Computed values

## amorphous Ga-Zn oxide (Ga:Zn = 5:1), Zn atom (bonded to 4 O; 2.84 Å from the defect) at interstitial H (charge +1; as a hydroxyl; nearest metals Zn at 2.4 Å, Ga at 2.6 Å, Ga at 2.6 Å, Zn at 2.8 Å and Zn at 2.8 Å)
DFT-r2SCAN results
remark: such values missed their lab check; a learned potential made the glass
⁶⁷Zn quadrupole coupling constant (C_Q): 17.8 MHz
asymmetry ηQ of the quadrupole coupling tensor: 0.24

## amorphous ternary oxide containing indium and zinc in a mole ratio of 1 to 3, Zn atom (bonded to 4 O at 1.96 to 2.00 Å), defect-free, quenched sample 4
DFT-r2SCAN results
remark: such values missed their lab check; a learned potential made the glass
⁶⁷Zn quadrupole coupling constant (C_Q): -12.8 MHz
asymmetry ηQ of the quadrupole coupling tensor: 0.62

## InGaZnO4 with an amorphous structure, Zn atom (neighbours O at 1.92, 2.03 and 2.18 Å; H at 1.67 Å; nearest metal Zn at 3.07 Å; 1.67 Å from the defect) at interstitial H (charge -1; as H on metal; nearest metals Zn at 1.7 Å, Zn at 1.7 Å, In at 2.6 Å, Ga at 3.3 Å and Zn at 3.3 Å)
LAK on r2SCAN geometries results
remark: such values missed their lab check; a learned potential made the glass; usually not the lowest form at this charge; the sign means little, as η is near 1
⁶⁷Zn quadrupole coupling constant (C_Q): 16.5 MHz
asymmetry ηQ of the quadrupole coupling tensor: 0.96

## amorphous ternary oxide containing gallium and zinc in a mole ratio of 1 to 5, Zn atom (bonded to 4 O; 3.79 Å from the defect) at an O vacancy (charge 0; the missing O was bonded to 4 Zn; nearest metals Zn at 1.4 Å, Zn at 1.9 Å, Zn at 1.9 Å, Ga at 3.3 Å and Zn at 3.5 Å)
LAK on r2SCAN geometries results
remark: such values missed their lab check; a learned potential made the glass
⁶⁷Zn quadrupole coupling constant (C_Q): -36.5 MHz

## In-Ga-Zn oxide (amorphous, 4:1:1 metal atomic ratio), Zn atom (bonded to 4 O; 2.18 Å from the defect) at interstitial H (charge +1; as a hydroxyl; nearest metals Zn at 2.2 Å, Zn at 2.3 Å, In at 2.7 Å, In at 2.7 Å and In at 2.8 Å)
LAK on r2SCAN geometries results
remark: such values missed their lab check; a learned potential made the glass; includes a lasting rearrangement of the glass
⁶⁷Zn quadrupole coupling constant (C_Q): 18.5 MHz

## In-Ga-Zn oxide (amorphous, 1:3:6 metal atomic ratio), Zn atom (bonded to 4 O; 2.97 Å from the defect) at an O vacancy holding two H (charge +2; as one H on metal and a hydroxyl; the missing O was bonded to 1 In, 1 Ga and 2 Zn; nearest metals Ga at 1.9 Å, Zn at 2.0 Å, Zn at 2.2 Å, In at 3.1 Å and Ga at 3.5 Å)
LAK on r2SCAN geometries results
remark: such values missed their lab check; a learned potential made the glass; the sign means little, as η is near 1
⁶⁷Zn quadrupole coupling constant (C_Q): 27.9 MHz

## amorphous ternary oxide containing indium and zinc in a mole ratio of 1 to 5, Zn atom (bonded to 4 O at 1.91 to 2.14 Å), defect-free, quenched sample 1
LAK on r2SCAN geometries results
remark: such values missed their lab check; a learned potential made the glass
⁶⁷Zn quadrupole coupling constant (C_Q): 24.4 MHz

## amorphous In-Ga-Zn oxide (In:Ga:Zn = 5:1:3), Zn atom (bonded to 4 O; 3.66 Å from the defect) at an O vacancy (charge 0; the missing O was bonded to 3 In and 1 Ga; nearest metals In at 2.0 Å, In at 2.1 Å, In at 2.3 Å, Ga at 2.6 Å and In at 3.5 Å)
DFT-r2SCAN results
remark: such values missed their lab check; a learned potential made the glass; it may ionize in a larger cell
⁶⁷Zn quadrupole coupling constant (C_Q): -21.9 MHz
asymmetry ηQ of the quadrupole coupling tensor: 0.67

## amorphous In-Ga-Zn oxide (In:Ga:Zn = 10:1:1), Zn atom (bonded to 4 O; 2.83 Å from the defect) at an O vacancy holding one H (charge -1; as H on metal; the missing O was bonded to 3 In; nearest metals Ga at 1.6 Å, In at 2.1 Å, In at 2.1 Å, In at 2.2 Å and In at 3.9 Å)
HSE06 on r2SCAN geometries results
remark: such values missed their lab check; a learned potential made the glass; it may ionize in a larger cell; metals trap two of the electrons, and in HSE06 such forms are almost never as stable as charge +1
⁶⁷Zn quadrupole coupling constant (C_Q): 22.8 MHz

## In-Ga-Zn oxide (amorphous, 2:1:1 metal atomic ratio), Zn atom (bonded to 4 O at 1.94 to 2.17 Å), defect-free, quenched sample 1
HSE06 on r2SCAN geometries results
remark: such values missed their lab check; a learned potential made the glass
⁶⁷Zn quadrupole coupling constant (C_Q): 23.6 MHz

## In-Ga-Zn oxide (amorphous, 3:1:2 metal atomic ratio), Zn atom (bonded to 4 O at 1.95 to 2.08 Å), defect-free, quenched sample 1
r2SCAN with semicore states results
remark: such values missed their lab check; a learned potential made the glass
⁶⁷Zn quadrupole coupling constant (C_Q): -18.5 MHz

## amorphous In-Ga-Zn oxide (In:Ga:Zn = 3:1:1), Zn atom (neighbours O at 1.93, 1.96, 2.00 and 2.09 Å; nearest metal In at 2.90 Å; 2.22 Å from the defect) at an O vacancy (charge +2; the missing O was bonded to 2 In and 2 Zn; nearest metals Zn at 2.2 Å, Zn at 2.7 Å, In at 2.9 Å, Ga at 3.1 Å and Ga at 3.1 Å)
DFT-r2SCAN results
remark: such values missed their lab check; a learned potential made the glass
⁶⁷Zn quadrupole coupling constant (C_Q): 51.6 MHz
asymmetry ηQ of the quadrupole coupling tensor: 0.26